[rev-vdW-DF2//r²SCAN+rVV10] a-SiO2 slab with 4.1 surface OH per nm², reaction O-H* + Hf(MeCp)2Me2 → O-Hf(MeCp)2Me* + CH4 (Hf(MeCp)2Me2 = dimethylbis(methylcyclopentadienyl)hafnium) at a full inhibitor layer of acetic acid (bound by AcOH + OH* → C2H3O2* + H2O; 3.4 per nm²), slab cell with a surface area of 1.45 nm² (remark: not checked against measurements; one patch of a glass that a learned potential made; the slab has a lower form): apparent barrier (transition state vs. separated reactants) = 0.82 eV, activation energy E_a referenced to the adsorbed state = 1.61 eV, E_TS(inhibited) − E_TS(uninhibited), each at its best site = 1.27 eV, ΔE_r for non-interacting reactants going to non-interacting products = -0.87 eV
[HSE06-D3(BJ)//r²SCAN+rVV10] amorphous Si3N4 with 4.3 NH2 and 4.3 NH per nm², reaction MoOF4 → MoOF3* + F* at a full inhibitor layer of acetic acid (bound by AcOH + NH2* → C2H3O2* + NH3; 4.3 per nm²), 1.16 nm² cell (remark: not checked against measurements; from a constrained structure, not a true saddle; its edge-sharing tetrahedra may be unusually reactive; one patch of a glass that a learned potential made; the slab has a lower form; the true top may be higher): apparent barrier (transition state vs. separated reactants) = -0.02 eV, activation energy E_a referenced to the adsorbed state = 1.20 eV, E_TS(inhibited) − E_TS(uninhibited), each at its best site = 0.39 eV
[rev-vdW-DF2//r²SCAN+rVV10] clean (111) facet of Cu, reaction [C8H17S]* + Ru(EtCp)2 → EtCp* + [C8H17S]Ru(EtCp) (Ru(EtCp)2 = bis(ethylcyclopentadienyl)ruthenium) at a full inhibitor layer of 1-octanethiol (bound by OctSH → C8H17S* + ½ H2; 6.1 per nm²), slab cell with a surface area of 1.48 nm² (remark: not checked against measurements; an inhibitor lifts off the surface, over an unknown barrier; from a constrained structure, not a true saddle): apparent barrier (transition state vs. separated reactants) = 8.50 eV, activation energy E_a referenced to the adsorbed state = 8.93 eV
[optB88-vdW//r²SCAN+rVV10] bare Ru(0001), reaction Hf(NEtMe)4 → C12H31HfN4* + H* (by C-H scission; Hf(NEtMe)4 = tetrakis(ethylmethylamido)hafnium) at a full inhibitor layer of pyridine (bound by pyridine → pyridine*; 2.5 per nm²), 1.57 nm² cell (remark: not checked against measurements; the inhibitors move aside, over an unknown barrier): apparent barrier (transition state vs. separated reactants) = -0.24 eV, activation energy E_a referenced to the adsorbed state = 0.51 eV, E_TS(inhibited) − E_TS(uninhibited), each at its best site = 2.39 eV, energy of the adsorbed products relative to the separated reactants = -0.69 eV
[optB88-vdW//r²SCAN+rVV10] clean (110) facet of W, reaction [C6H13S]* + MoCl5 → Cl* + [C6H13S]MoCl4 at a full inhibitor layer of hexanethiol (bound by HexSH → C6H13S* + ½ H2; 6.1 per nm²), slab cell with a surface area of 1.48 nm² (remark: not checked against measurements; the top may be a constrained point on the way into the layer): apparent barrier (transition state vs. separated reactants) = 2.82 eV
[HSE06-D3(BJ)//r²SCAN+rVV10] amorphous Al2O3 with 7.2 OH per nm², reaction [C2H5O]* + MoCl5 → Cl* + [C2H5O]MoCl4 at a full inhibitor layer of ethanol (bound by EtOH + OH* → C2H5O* + H2O; 5.4 per nm²), 1.11 nm² cell (remark: not checked against measurements; from a constrained structure, not a true saddle; one patch of a glass that a learned potential made; the slab has a lower form): apparent barrier (transition state vs. separated reactants) = -0.65 eV, activation energy E_a referenced to the adsorbed state = 0.34 eV